{"formula": "substrate-free HfO₂ film 6 cation layers thick, cut parallel to the (010) plane of the monoclinic P21/c crystal", "case": "with 1 × (O replaced by 2 Cl) on each face per 26 Å² cell", "xc": "r2SCAN on r2SCAN+rVV10 geometries", "remark": "not checked against measurements", "surface energy (mean of both faces, relative to the crystal and free HCl and H2O at 0 K) [J/m²]": 1.26, "energy relative to the bulk monoclinic (P21/c) phase and free HCl and H2O at 0 K [meV per cation]": 345.2, "energy change from the bare film (per O replaced by 2 Cl, taking up HCl and giving off H2O, negative if favorable) [eV]": -0.500, "magnitude of the difference between its faces' vacuum levels [eV]": 0.02}
{"formula": "adsorbate-free CoSi₂(111) cut to expose an intact Si-Co-Si sandwich layer", "case": "Co atom (bonded to 3 C and N, and to Si of the surface) of intact adsorbed Co(CO)3(NO), coverage 0.91 per nm²", "xc": "RPBE ΔSCF on r2SCAN+rVV10 geometries", "remark": "its lab check passed, but had no case like this; at best metastable, as a reacted form is lower; less sure for a transition metal in a compound", "core-level Co 2p3/2 binding-energy shift (relative to the substrate's own line) [eV]": 1.24}
{"formula": "β-Si₃N₄", "case": "As_N defect, charge +2, on the N site with 3 Si at 1.73 Å, atom: N with 3 Si at 1.89 Å and 1 As at 2.05 Å, 2.0 Å from the defect", "xc": "HSE06 ΔSCF on r2SCAN geometries", "remark": "such values missed their lab check", "core-level N 1s binding-energy shift (relative to the same site in the perfect crystal) [eV]": 2.91, "core-level N 1s binding-energy shift (relative to the mean over N's sites in the perfect crystal) [eV]": 2.61}
{"formula": "an isolated pair of neutral Ne and Ru atoms", "case": "lowest electronic state found, relative to the separate atoms", "xc": "scalar-relativistic r2SCAN", "remark": "not checked against measurements", "interaction energy (3 Å apart) [eV]": 0.026}
{"formula": "pristine rhodium (111) substrate", "case": "surface Rh atom (bonded to 9 Rh, and to N of the adsorbate; 0.1 Å above the adsorbate-free surface's top heavy atom) beside intact adsorbed MeNH2, coverage 1.01 per nm²", "xc": "PBEsol ΔSCF on r2SCAN+rVV10 geometries", "remark": "its lab check passed, but had no case like this", "core-level Rh 3d5/2 binding energy (from the Fermi level, calibrated to one measured line) [eV]": 307.16, "core-level Rh 3d5/2 binding-energy shift (relative to the substrate's own line) [eV]": -0.06}
{"formula": "Gd-substituted AlN in the layered hexagonal phase, kept flat, with Gd at 8.33% cation-site occupancy", "case": "clamped to the wurtzite phase's (0001) plane at -1% biaxial strain, one quasi-random Al44Gd4N48 cell", "xc": "DFT-PBEsol", "remark": "not checked against measurements", "lattice constant a [Å]": 3.144, "lattice constant c [Å]": 4.607}
{"formula": "an isolated pair of neutral Na and Cu atoms", "case": "lowest electronic state found, head-on collision, by centre-of-mass energy", "xc": "scalar-relativistic r2SCAN", "remark": "not checked against measurements", "distance of closest approach (at 1 eV) [Å]": 1.709, "distance of closest approach (at 3 eV) [Å]": 1.562, "distance of closest approach (at 10 eV) [Å]": 1.326, "distance of closest approach (at 30 eV) [Å]": 1.098, "distance of closest approach (at 100 eV) [Å]": 0.859, "distance of closest approach (at 300 eV) [Å]": 0.634}
{"formula": "amorphous LaAlO3", "case": "reaction La-O + HF → La-F + H-O of one molecule with one La-O bond, at one 2.79 Å bond picked for a low transition state, with the attacked La bonded to 6 O, and the leaving O to 4 La at angles of 87°, 127° and 130° to the bond", "xc": "rev-vdW-DF2 on r2SCAN+rVV10 geometries", "remark": "the same calculation in r2SCAN+rVV10 missed its lab check on reaction energies; a learned potential made the glass; other bonds change too; the search is unsure in glasses with a metal; the molecule falls apart with no barrier; the attacked bond doesn't fully break", "reaction energy (from the free gas and the empty glass, negative if favourable) [eV]": -1.78}
{"formula": "native cobalt oxide, modelled as wurtzite CoO(0001) with 5.7 bridging OH/nm²", "case": "reaction [C4H9S]* + MoCl5 → Cl* + [C4H9S]MoCl4 at a full inhibitor layer of butanethiol (bound by BuSH + OH* → C4H9S* + H2O; 5.7 per nm²), less one molecule per cell,, 1.40 nm² cell, gas at 10 Pa", "xc": "transition-state theory on HSE06-D3(BJ)//r2SCAN+rVV10", "remark": "not checked against measurements; in the adsorbed product the ligand only bridges to the surface; other bonds change too; with estimated vibrations", "Arrhenius activation energy of desorption of the gaseous product (400 °C) [eV]": 0.88, "log10 of the rate constant of desorption of the gaseous product in s⁻¹ (400 °C)": 12.6}
{"formula": "neutral Cd atom interacting with a neutral Cs atom in vacuum", "case": "lowest electronic state found, head-on collision, by centre-of-mass energy", "xc": "scalar-relativistic CCSD(T)", "remark": "not checked against measurements", "distance of closest approach (at 1 eV) [Å]": 2.868, "distance of closest approach (at 3 eV) [Å]": 2.415, "distance of closest approach (at 10 eV) [Å]": 1.951, "distance of closest approach (at 30 eV) [Å]": 1.597, "distance of closest approach (at 100 eV) [Å]": 1.264, "distance of closest approach (at 300 eV) [Å]": 1.003}
{"formula": "amorphous In-Ga-Zn oxide (In:Ga:Zn = 3:2:1)", "case": "In atom (neighbours O at 2.08, 2.15, 2.21, 2.21 and 2.26 Å; nearest metal Zn at 3.33 Å; 5.16 Å from the defect) at an O vacancy (charge +1; the missing O was bonded to 2 In, 1 Ga and 1 Zn; nearest metals Ga at 2.0 Å, Zn at 2.5 Å, In at 2.7 Å, In at 3.1 Å and In at 3.6 Å)", "xc": "HSE06 on r2SCAN geometries", "remark": "not checked against measurements; a learned potential made the glass; it may ionize in a larger cell; this method's Ga and In couplings were 30 to 70% too small in two measured radicals; the isotropic part lacks core polarization; this form is never the stable one in HSE06", "isotropic ¹¹⁵In hyperfine coupling [MHz]": 315, "principal ¹¹⁵In hyperfine value (smallest in size) [MHz]": 310, "principal ¹¹⁵In hyperfine value (middle in size) [MHz]": 310, "principal ¹¹⁵In hyperfine value (largest in size) [MHz]": 325}
{"formula": "zinc-blende SiC", "case": "Gd_Si defect, charge -1, no free-carrier scattering", "xc": "r2SCAN + T-matrix and Boltzmann transport", "remark": "this method missed its lab check on dopants that give free carriers; the defect's scattering is probably a little low", "threshold defect concentration (lowering the lattice thermal conductivity at 300 K by 10%) [cm⁻³]": 1.9e+18, "threshold defect concentration (lowering the lattice thermal conductivity at 300 K by 50%) [cm⁻³]": 3.9e+19}
{"formula": "S impurity at the coincidence interface of (111)-oriented Ir and (0001)-oriented Ti", "case": "one solute atom per 1.02 nm², matched at 16:13 surface cells, rotated by 13.9°, Ti strained by 2.7% and 2.7%", "xc": "DFT-PBEsol", "remark": "not checked against measurements; an idealized interface, with no sites tried inside the Ti; the interface's composition is only metastable; a lower structure may exist; a lower, rearranged form isn't counted", "segregation energy from a substitutional site in bulk Ir (negative if bound) (most stable site) [eV]": -1.57}
{"formula": "Co(iPr-amd) adsorbed on Co/Si-terminated CoSi(100)", "case": "iPr-amd: N,N'-diisopropylacetamidinate", "xc": "rev-vdW-DF2", "longest C-N bond length within the adsorbate [Å]": 1.51}
{"formula": "C vacancy with 4 N in place of 4 Si beside it near the interface of SiO2 on the polar faces of 4H-SiC", "case": "3.8 Å into the 4H-SiC from interface 1, the Si face, (0001), of 4H-SiC against SiO2", "xc": "DFT-HSE06", "remark": "one site in one model", "net spin moment (charge state +4) [μB]": 0.00}
{"formula": "substitutional nitrogen impurity (N_O) in amorphous InGaZnO₄ prepared by melt quenching at 270 K/ps", "case": "at an O site originally bonded to Ga at 1.90 Å, Zn at 1.98 Å, Zn at 2.05 Å, In at 2.19 Å", "xc": "DD-PBE0", "remark": "a learned potential made the glass; not checked against measurements, and a related check on crystals missed; a single hole may be bound too weakly; one site in one model", "transition level below conduction band (+1/0) [eV]": 1.22, "transition level below conduction band (0/-1) [eV]": 1.24, "transition level above valence band (+1/0) [eV]": 2.39, "transition level above valence band (0/-1) [eV]": 2.37}